[scalar-relativistic r²SCAN] isolated system of one neutral oxygen atom and one neutral antimony atom, putative electronic ground state: excitation energy from the lowest to the next electron configuration found at 0.4 Å = 0.04 eV, excitation energy from the lowest to the next electron configuration found at 0.6 Å = 0.13 eV, excitation energy from the lowest to the next electron configuration found at 0.7 Å = 0.74 eV, excitation energy from the lowest to the next electron configuration found at 0.8 Å = 0.66 eV, excitation energy from the lowest to the next electron configuration found at 0.9 Å = 0.88 eV, excitation energy from the lowest to the next electron configuration found at 1 Å = 0.20 eV